First-principles data

PBEsol gives the (100) surface of PbFBr (P4/nmm) (6.2 Å film) a calculated smallest direct gap of 2.743 eV.
MACE-MPA-0 (machine-learned potential) predicts that the (100) surface of IrNiGe2 (Pmn21) (7.2 Å film) has a surface energy of 1.37 J/m².
PBE gives the (100) surface of tetragonal intermetallic LaCu2Sn2 (P4/nmm) (film 9.0 angstroms in thickness) a surface energy of 0.90 J/m².
PBE+D3(BJ) gives a sheet of stibnite Sb2S3 (Pnma) (3 layers) a cleavage energy of 0.58 J/m².
PBE predicts that the point defect Se_S⁰ in orthorhombic Li3PS2Se2 (Fmm2) (32-atom host supercell, chemical potentials taken from the elemental phases) has a defect formation energy of 0.33 eV.
PW91 gives the (110) surface of orthorhombic Si3C2Ge (C222_1) (film 4.5 angstroms in thickness) an electron affinity of 4.21 eV.
SevenNet-0 (machine-learned potential) gives the (001) surface of monoclinic iron titanium sulfide (FeTi2S4) (C2/m) (film 10.1 angstroms in thickness) a surface energy of 1.30 J/m².
RPBE predicts that rhombohedral In5NP2As2 (R3m) has a calculated band gap of 0.00 eV.
PBEsol gives trigonal tungsten molybdenum boride (W3MoB8) (P3m1) an energy of formation of -0.41 eV per atom.
PBEsol predicts that the (11-20) surface of In2CS (R3m) (5.7 Å film) has an electron affinity of 4.36 eV.
HSE06@PBE gives a 2D sheet of trigonal Ga2SeS (P3m1) (2-layer-thick film) (remark: doubtful) an ionization potential of 6.35 eV.
PBEsol predicts that orthorhombic intermetallic CoFe (Imma) has a density of states within about 0.2 eV of the Fermi level of 0.694 states/eV per atom, a mean Fermi velocity of 3.799 10⁵ m/s, a spin polarisation near the Fermi level of -56.42 % and a largest spin moment on one atom of 2.625 μB. Experiment gives CoFe (Pm-3m) an ordered moment of 2.9 μB (for Fe, ordered alloy, neutron diffraction and magnetometer).